the reaction Ir(CO)2* → Ir(CO)* + CO* on Ir(111) was studied in r²SCAN+rVV10//rev-vdW-DF2 (remark: the same calculation in rev-vdW-DF2 missed its lab check), where its intrinsic activation energy of the surface step, from the adsorbed reactant equals 0.22 eV.